| compound | case | theory | remark | result |
|---|---|---|---|---|
| AlH(CH3) at Al-terminated TiAl(110) (γ phase) precovered by 19.0 Ti per nm² | 1.37 nm² surface supercell | rev-vdW-DF2 | the surface itself rearranges; the layer rearranges into a lower form than its reference; an adsorbed state may be short-lived | adsorbate-induced work function change -0.06 eV; highest adsorbate normal-mode frequency (harmonic approximation) 2883 cm⁻¹ |
| TiCl4 on the Al-terminated (110) surface of Al3Ti precovered with 17.9 Ti/nm² | 1.4 nm² surface supercell | rev-vdW-DF2 | the surface itself rearranges; the program warned about an electronic state; it may split as it lands | adsorbate-induced work function change 0.45 eV; highest adsorbate normal-mode frequency (harmonic approximation) 257 cm⁻¹ |
| adsorbed TaNI3 on ε-TaN(10-11) (N termination) | - | rev-vdW-DF2 | some starts fell apart, so it may be short-lived | adsorption-induced work function change at a coverage of one adsorbate per 1.12 nm² 0.41 eV; highest adsorbate normal-mode frequency (harmonic approximation) 823 cm⁻¹ |
| AlCl3 adsorbed on Al-terminated RuAl(100) precovered with 14.9 Al per nm² | 1.07 nm² cell | rev-vdW-DF2 | the layer is metastable | adsorbate-induced work function change 0.90 eV; highest adsorbate normal-mode frequency (harmonic approximation) 517 cm⁻¹ |
| HCOOH adsorbed on bare Al(111) | coverage 0.91 per nm², intact | r2SCAN+rVV10 | - | work function shift upon adsorption -0.28 eV |
| CHC adsorbed on Al/Rh-terminated RhAl(110) precovered with 15.8 Al per nm² | 1.01 nm² cell | rev-vdW-DF2 | the surface itself rearranges; an adsorbed state may be short-lived | adsorbate-induced work function change -0.03 eV; highest adsorbate normal-mode frequency (harmonic approximation) 2940 cm⁻¹ |
| Si2H6 on the bare copper (100) surface | non-dissociative adsorption, θ = 0.99 nm⁻² | r2SCAN+rVV10 | at best metastable, as a reacted form is lower in r2SCAN+rVV10 | work function shift upon adsorption -0.34 eV |